Q: What does HSE03 give for InScN2 in P4/mmm (on the lattice of YScN2)?
A: The theoretical smallest direct gap is 1.194 eV.

Q: What does WC give for CsF₃Pb in Pm3̄m (constrained to the CsCaF₃ lattice) (remark: without LO-TO splitting)?
A: The highest-frequency Γ mode without LO–TO splitting is 440 cm-1.

Task: estimate the RPBE+D3 result for MgO₆Sn₂Zn in R3.
Answer: electron band mass 0.25 m_e

Task: estimate the DFT-PBE result for S₆SiW₆Zn in P6̄.
Answer: volumetric mass density 9.255 g/cc, mean distance to the closest neighbouring atom 2.512 Å, lattice constant a 7.954 Å, lattice parameter c 4.548 Å and mean distance between the sulfur site and the 6 closest atoms 2.653 Å

Q: What does DFT-PBEsol give for a sheet of CdH₂O₂?
A: The ionization energy is 4.32 eV.

Q: What does PBE+D3(BJ) give for Sn2S3Se in P3m1 (at 1 GPa)?
A: The volumetric strain is -3.071 %.

Task: estimate the MEAM (force field) result for hcp Li in P6₃/mmc (+2.4% biaxial strain parallel to (112̄0)).
Answer: elastic strain energy 1.738 meV per atom and mean in-plane stress σ∥ (positive = tensile) 0.551 GPa

In the lab, unstrained WSe2 (P63/mmc) shows a refractive index of 4.5.
Task: estimate the PBE+D3(BJ) result for 2H-WSe2 in P63/mmc (+0.5% biaxial strain in the (0001) plane).
Answer: lowest zone-centre optic mode frequency (negative when imaginary) 25.91 cm-1, direction-averaged optical dielectric constant 13.10 and static refractive index n(0) averaged over directions 3.620

Task: estimate the DFT-PBE result for AuCe₄Cu₂Pd in Pmmm (at 1 gigapascals).
Answer: average volume per atom 21.2 Å^3/atom

Q: What does MACE-MPA-0 (machine-learned potential) give for AuBi₂CuS₄ in Pm (-1.5% biaxial strain parallel to (001))?
A: The elastic strain energy is 2.294 meV per atom and the mean in-plane stress σ∥ (positive = tensile) is -1.083 GPa.

Task: estimate the DFT-PBEsol result for FeSc₆Te₂ in P6̄2m.
Answer: average volume per atom 20.9 Å^3/atom

Q: What does DFT-PBE give for HfZr2GeO8 in C222?
A: The theoretical energy band gap is 3.71 eV.

Experimentally, O2Si (amorphous) has an electron mass of 0.5 m_e (film, tunnelling effective mass, thermally grown thin oxide, Fowler-Nordheim tunnelling).
Q: What does DFT (r2SCAN) give for high quartz (O₂Si) (+4.5% [11̄00] uniaxial strain, lateral dimensions fixed)?
A: The electron band mass is 0.52 m_e.

In experiments on CoFe (wairauite, Pm-3m), the density is 8.2 g/cm³.
Task: estimate the DFT-PBEsol result for CoFe in R3̄m.
Answer: volumetric mass density 8.806 g/cc, mean distance to the closest neighbouring atom 2.477 Å, lattice constant a 2.488 Å, lattice parameter c 12.11 Å and min. NN distance for Co 2.477 Å

Task: estimate the PBE+D3(BJ) result for AsAuBiF in P3m1 (constrained to the AuBiPF lattice) (remark: doubtful: a control may not isolate what it is meant to, or may not be quite as described).
Answer: mean distance to the closest neighbouring atom 2.547 Å and mean distance between the arsenic site and the 4 closest atoms 2.613 Å

Task: estimate the MACE-MPA-0 (machine-learned potential) result for F₃HgNi in Pm3̄m.
Answer: polycrystalline longitudinal sound velocity 4.481 km s⁻¹, S-wave velocity of the polycrystalline material 2.192 km s⁻¹ and θD from the mean sound velocity 307.9 K

Task: estimate the MS2 result for In₃P₂Sb in I4̄m2 (remark: doubtful: the gap is so narrow that the bands may be inverted).
Answer: electron band mass 0.03 m_e

Task: estimate the DFT-PBE result for Cs2TiPAs in Immm.
Answer: volumetric mass density 2.733 g/cc, mean distance to the closest neighbouring atom 2.891 Å, lattice constant a 4.845 Å, b 4.988 Å, lattice parameter c 21.09 Å and mean distance between the titanium site and the 4 closest atoms 2.458 Å

Task: estimate the PBEsol0 result for Cd₂SSe in P3m1.
Answer: theoretical energy band gap 2.10 eV

Q: What does DFT-PBEsol give for CGe₃ in P6₃mc?
A: The DOS near EF (about ±0.2 eV) is 0.166 states/eV per atom.

Q: What does SCAN give for Co₂Zr in Fd3̄m?
A: The DOS near EF (about ±0.2 eV) is 1.173 states/eV per atom.

Q: What does PBE0 give for AsGa₆P₅ in P3m1?
A: The theoretical energy band gap is 2.74 eV.

Q: What does DFT-PBEsol give for Cd3ZnS4 in P-43m (+1.5% shear strain between [001] and [110]) (remark: doubtful)?
A: The direction-averaged optical dielectric constant is 6.365.

Task: estimate the PET-OMat-S (machine-learned potential) result for Pd₃Pt₅ in I4/mmm.
Answer: C44 65.80 GPa